| crystal | space group | case | functional | remark | result |
|---|---|---|---|---|---|
| Ni<sub>3</sub>Si | Pm-3m | palladium impurity atoms dissolved, chemical-potential range limited by precipitation of the pure elements or by vacancies forming spontaneously, without other compounds as competing phases | DFT (r2SCAN) | not checked against measurements | equilibrium activation energy for diffusion by the interstitial mechanism, relative to its most stable site (Ni-rich limit) 4.92 eV; equilibrium activation energy for diffusion by the interstitial mechanism, relative to its most stable site (Si-rich limit) 5.50 eV |
| TiSi<sub>2</sub> | Fddd | antimony impurity atoms dissolved, chemical-potential range limited by precipitation of the pure elements or by vacancies forming spontaneously, without other compounds as competing phases | RPBE on r²SCAN geometries | not checked against measurements | equilibrium activation energy for diffusion by the interstitial mechanism, relative to its most stable site (Ti-rich limit) 4.89 eV; equilibrium activation energy for diffusion by the interstitial mechanism, relative to its most stable site (Si-rich limit) 4.12 eV |